Calculated properties

| Formula | Symmetry | System | Functional | Remark | Energy relative to the P1 order with 40% unlike pairs [meV/atom] |
|---|---|---|---|---|---|
| Co4Pd5PtNi2 | P1 | P1 order with 35% unlike pairs | r²SCAN+rVV10 | doubtful: it includes the strain energy of another functional's geometry | -2.045 |
| triclinic intermetallic RuCo3NiAg3 | P1, #1 | P1-ordered, unlike-pair fraction 43% | LDA | doubtful: it includes the strain energy of another functional's geometry | -1.679 |